[r2SCAN] MnFe₂Zn₆ in C2/m: elastic constant (C46) = -25.2 GPa
[r2SCAN] Hf₄InAl in C2/m: elastic constant (C46) = -8.6 GPa
[r²SCAN+rVV10] AgTaO(SeO₃)₂ in Cmcm: elastic constant (C11) = 63.5 GPa, elastic constant (C12) = 36.5 GPa, elastic constant (C13) = 22.8 GPa, elastic constant (C22) = 64.5 GPa, elastic constant (C23) = 23.6 GPa, elastic constant (C33) = 232 GPa
[r²SCAN+rVV10] C₂₄H₂₆Co in P1̄: elastic constant (C45) = 1.5 GPa, elastic constant (C46) = 0.3 GPa, elastic constant (C56) = 0.9 GPa
[r²SCAN+rVV10] elpasolite Cs₂NaErCl₆: elastic constant (C11) = 51.9 GPa, elastic constant (C12) = 11.8 GPa, elastic constant (C44) = 11.9 GPa
[r2SCAN] CaMgTi₂O₆ in C2/c: elastic constant (C46) = 7.7 GPa
[r2SCAN] Y₂MnGe₂ in C2/m: elastic constant (C46) = 1.6 GPa
[r2SCAN] NiAgIn₄ in P4/mmm: elastic constant (C11) = 117 GPa, elastic constant (C12) = 52.0 GPa, elastic constant (C13) = 55.6 GPa, elastic constant (C33) = 100 GPa, elastic constant (C44) = 33.2 GPa, elastic constant (C66) = 32.7 GPa
[r2SCAN] Dy₄FeGa₁₂ in Im3̄m: elastic constant (C11) = 161 GPa, elastic constant (C12) = 46.4 GPa, elastic constant (C44) = 55.2 GPa
[r²SCAN+U] manganese(II) orthogermanate in Pbam: elastic constant (C11) = 339 GPa, elastic constant (C12) = 160 GPa, elastic constant (C13) = 86.4 GPa, elastic constant (C22) = 245 GPa, elastic constant (C23) = 121 GPa, elastic constant (C33) = 333 GPa
[r2SCAN] Sr₂Pd₃InGe₄ in P4̄m2: elastic constant (C11) = 125 GPa, elastic constant (C12) = 50.6 GPa, elastic constant (C13) = 69.2 GPa, elastic constant (C33) = 131 GPa, elastic constant (C44) = 36.9 GPa, elastic constant (C66) = 22.2 GPa
[r2SCAN] Ca₄Pd₂Al₃ in C2/m: elastic constant (C11) = 49.4 GPa, elastic constant (C12) = 42.0 GPa, elastic constant (C13) = 20.6 GPa, elastic constant (C22) = 73.5 GPa, elastic constant (C23) = 39.6 GPa, elastic constant (C33) = 62.1 GPa